First-principles data

Q: What does PBE0-D3(BJ) give for the gas-phase reaction B(GeH3)Cl2 → BCl2 + GeH3?
A: The B-Ge bond length to the leaving ligand in the reactant is 2.059 Å, the total Wiberg-Mayer bond order to the dissociating ligand is 0.97, the reciprocal of the compliance constant of the bond that breaks is 203 N/m, the q_Bader(leaving ligand) in the reactant is 0.19 e and the electronic dissociation energy to frozen fragments is 342 kJ mol⁻¹.